First-principles data

* monoclinic BiVO₄(010) deposited on BaO₂(001): r2SCAN+rVV10 W_sep 0.640 J/m2, minimum interfacial distance 2.75 Å, interface dipole potential step ΔV 0.576 eV
* Nb(110) deposited on Cu₂HgSiTe₄(001): r2SCAN+rVV10 (remark: this method failed a lab check: work of separation) W_sep 2.47 J/m2
* cubic C(100) deposited on Cs₂Se₃(010): r2SCAN+rVV10 W_sep 0.349 J/m2, minimum interfacial distance 3.21 Å, interface dipole potential step ΔV 1.57 eV
* WSe₂(0001) deposited on Li₂Se(111): r2SCAN+rVV10 W_sep 0.297 J/m2, minimum interfacial distance 2.96 Å, interface dipole potential step ΔV 0.0698 eV
* NaI(100) deposited on Ge(100): r2SCAN+rVV10 W_sep 0.357 J/m2, minimum interfacial distance 2.94 Å, interface dipole potential step ΔV -1.19 eV
* PrMg₂(110) deposited on NbAs(101): r2SCAN+rVV10 W_sep 2.70 J/m2, minimum interfacial distance 2.54 Å, contact potential difference Φ(PrMg₂) − Φ(NbAs) -2.14 eV
* RbTbSe₂(101̄1) deposited on AgAlS₂(110): r2SCAN+rVV10 W_sep 0.526 J/m2, minimum interfacial distance 2.38 Å, interface dipole potential step ΔV -2.06 eV
* rhombohedral GeTe(112̄0) deposited on tetragonal HfO₂(100), fit 3: r2SCAN+rVV10 W_sep 0.711 J/m2, minimum interfacial distance 1.89 Å, interface dipole potential step ΔV 1.34 eV
* TmAu(100) deposited on FeNi₃(100), fit 3: r2SCAN+rVV10 W_sep 3.96 J/m2, minimum interfacial distance 2.74 Å, contact potential difference Φ(TmAu) − Φ(FeNi₃) -1.09 eV
* Cu(110) deposited on Mo₅Ge₃(110): r2SCAN+rVV10 W_sep 3.75 J/m2, minimum interfacial distance 2.35 Å, contact potential difference Φ(Cu) − Φ(Mo₅Ge₃) 0.00860 eV
* Fm-3m Mg2Sn(110) on P-4m2 AlInP2(100) [zincblende (110)]: r2SCAN+rVV10 W_sep 1.01 J/m2, minimum interfacial distance 2.56 Å, interface dipole potential step ΔV -0.408 eV
* Pna21 MgSiN2(100) on Fm-3m CaS(100): r2SCAN+rVV10 W_sep 0.829 J/m2, minimum interfacial distance 2.42 Å, interface dipole potential step ΔV 0.0409 eV
* Fdd2 Sr3P4(110) on I41/amd BaCu2O2(001): r2SCAN+rVV10 W_sep 1.29 J/m2, minimum interfacial distance 2.14 Å, interface dipole potential step ΔV 0.743 eV
* c-BN(110) deposited on CdGeAs₂(101): r2SCAN+rVV10 W_sep 0.338 J/m2, minimum interfacial distance 2.22 Å, interface dipole potential step ΔV 0.458 eV
* PtCoO₂(011̄2) deposited on Cu₂HgSiSe₄(010): r2SCAN+rVV10 (remark: this method failed a lab check: work of separation) W_sep 0.765 J/m2
* Pm-3m MgPd(100) on Pnma ThS2(001), fit 4: r2SCAN+rVV10 (remark: this method failed a lab check: work of separation) W_sep 1.62 J/m2